Simulation summary

crystal & case & method & remark & result \\
\hline
[ZrF$_{2}$(OH)$_{3}$(H$_{2}$O)]⁻(aq) & geometry: octahedral, multiplicity: 1 & B3LYP-D4/C-PCM with no outer waters & - & highest harmonic wavenumber 3847 cm-1 \\
CCO(ads) → CO(ads) + C(ads) on Mo(111) & - & r2SCAN+rVV10//rev-vdW-DF2 & the same calculation in rev-vdW-DF2 missed its lab check & activation barrier from the adsorbed reactant 0.75 eV \\